| crystal | space group | functional | remark | relative energy E$_{rel}$ (reference: P4/mmm structure) [meV atom⁻¹] |
|---|---|---|---|---|
| Pb₂HfNbO₆ | #107 | LDA | doubtful: it includes the strain energy of another functional's geometry | 1.59 |
| CoNi | R$\bar{3}$m | WC | doubtful: it includes the strain energy of another functional's geometry | 4.31 |
| Cd$_{5}$Cu | Cmmm | SCAN+rVV10 | doubtful: it includes the strain energy of another functional's geometry | 25.63 |
| LiBi | Pm-3m | r2SCAN | doubtful | 14.61 |
| InY$_{2}$Zn | Amm2 | HSE06 | doubtful: it includes the strain energy of another functional's geometry | 50.32 |
| Ba2SnTiO6 | Fm-3m | WC | - | -11.01 |
| Zr2HgAl | Cmmm | RPA@r2SCAN | - | 24.52 |
| FeMoV$_{6}$ | Pm$\bar{3}$ | LDA | doubtful: it includes the strain energy of another functional's geometry | 66.14 |
| SnU | R$\bar{3}$m | LDA | doubtful: it includes the strain energy of another functional's geometry | -25.45 |
| AgRu | Pm$\bar{3}$m | LDA | doubtful: it includes the strain energy of another functional's geometry | 232.2 |